DFT results

Task: estimate the r²SCAN result for hexagonal Cu2Ca2AsSb (space group P-6m2) (remark: doubtful).
Answer: lowest optical phonon frequency at Γ (imaginary shown as negative) 64.68 1/cm

Q: What does r²SCAN give for monoclinic RuNi3Nb8 (space group C2/m) (-2% biaxial strain parallel to (001))?
A: The longest Ni–neighbour distance in the first coordination sphere is 2.833 Å and the out-of-plane strain normal to (001) is 2.247 %.

Task: estimate the GGA-PBEsol result for Ta3Mn (space group P4/mmm).
Answer: θ_D from elastic constants 269.5 K

Task: estimate the GGA-PBEsol result for tetragonal Al2GaSc2N5 (space group I-4m2).
Answer: lowest optical phonon frequency at Γ (imaginary shown as negative) 95.96 1/cm, one-third of the trace of the high-frequency dielectric tensor 5.995, mean long-wavelength refractive index 2.449 and extraordinary minus ordinary refractive index 0.034

Task: estimate the r²SCAN result for cubic PbRhTiLi (space group F-43m) (uniaxially strained by +0.5% along [001]) (remark: without LO-TO splitting).
Answer: highest phonon wavenumber at q = 0 (without LO–TO splitting) 380 1/cm

Q: What does r2SCAN+D4 give for cubic Ba3SiO5 (tribarium silicate) (space group P-43m)?
A: The static dielectric constant ε_0 is 14.5.

Q: What does r²SCAN give for tetragonal Sr2OPo (space group P4/nmm) (strained +3% in shear between [001] and [110])?
A: The lowest optical phonon frequency at Γ (imaginary shown as negative) is 40.32 1/cm, the one-third of the trace of the high-frequency dielectric tensor is 5.283 and the mean long-wavelength refractive index is 2.299.

Task: estimate the r²SCAN result for SrAlGaGe2O8 (space group P3).
Answer: volume 14.9 Å³/atom

Task: estimate the GGA-PBEsol result for tetragonal Al2GaZnAg (space group I4mm).
Answer: heat of formation 0.12 eV per atom

Task: estimate the GGA-PBEsol result for tetragonal ZnMgO2 (space group P4/mmm) (uniaxially strained by +3% along [110]) (remark: doubtful: two programs disagree under PBEsol).
Answer: c-axis component of the lattice thermal conductivity tensor at room temperature 12.21 W m-1 K-1

Q: What does GGA-PBEsol give for rhombohedral HfLaP2 (space group R-3m) (using the SrHfP2 cell parameters)?
A: The N(E) within ~0.2 eV of E_F is 0.377 states/eV per atom, the Fermi-surface average of v_F is 6.464 10⁵ m/s, the orientationally averaged unscreened plasma frequency is 4.732 eV, the ab-plane unscreened plasma frequency is 4.865 eV, the ħω_p,c is 4.454 eV and the direction-averaged ρλ is 15.61 10⁻¹⁶ Ω m².

Task: estimate the r²SCAN result for tetragonal NiRhTi2 (space group P4/mmm).
Answer: volume 14.0 Å³/atom